[PBEsol] Ca1 Fe1 H6 Mg1 [F-43m, No. 216]: ΔH_f = -0.48 eV per atom
[AM05] Hf2 K1 La1 O6 [Amm2, No. 38]: ΔH_f = -3.34 eV per atom